Computed values

a search for hops corrected in HSE06 (with a learned potential, which alone relaxed some or all structures) predicts that B1 calcium oxide (ion: Li, by: interstitial, directions: 1) has a migration barrier for interstitial Li along the easiest path, by HSE06 of 1.139 eV. a search for hops corrected in HSE06 (with a learned potential, which alone relaxed some or all structures) gives HfMoN2 in Pnma (ion: Li, by: interstitial, directions: 1) a migration barrier for interstitial Li along the easiest path, by HSE06 of 0.899 eV. HSE06 (on a learned potential's structures, which DFT didn't relax again where its forces were small, with any size correction from that potential's own relaxations, and in HSE06's lattice) predicts that Ni2GeO4 in Fd-3m (ion: Li, by: interstitial, directions: 1) has a migration barrier for interstitial Li along the easiest path, by HSE06 of 0.28 eV.